neutral complex [Ru(SO4)(OH)(H2O)4] in water, octahedral, doublet, ligand bound by 1 sulfuryl O; ligand, in any protonation state: sulfate; B3LYP-D4/C-PCM with 12 explicit outer waters; mean bond length from Ru to the ligand's sulfuryl O 2.035 Å; mean ruthenium–oxygen distance for coordinated OH⁻ 1.951 angstrom; ⟨r(Ru–OH2)⟩ 2.114 angstrom; number of solute–H···OH₂ hydrogen bonds to the outer waters 7; number of hydrogen bonds accepted from outer-sphere water molecules 7